Computed values

* Ni3Ru3Ge2Si2 [No. 8], biaxial ε∥ = +0.5%, (010) plane: r2SCAN lattice constant a 12.46 Å, lattice constant b 3.819 Å, lattice constant c 6.956 Å, density 8.195 g/cm³, mean distance to the nearest neighbour 2.358 Å, shortest distance from Ru to its first shell of neighbours 2.392 Å
* ordered Mg0.4Cd0.6S0.6Se0.4 [No. 44], under uniaxial strain of +0.5% in the [001] direction: HSE06 lattice constant a 4.172 Å, lattice constant b 4.179 Å, lattice constant c 29.46 Å, density 4.138 g/cm³, mean distance to the nearest neighbour 2.530 Å, shortest distance from Cd to its first shell of neighbours 2.555 Å